Computed values

HSE06 gives amorphous indium zinc oxide (In:Zn = 1:2 in atomic ratio) with interstitial oxygen (mean over 3 sites with 1 In + 3 Zn around the defect's anion, Fermi level at the conduction band minimum, against ½O2) (remark: a learned potential made the glass; not checked against measurements, and a related check on crystals missed) a formation energy in charge state -2 of -0.78 eV.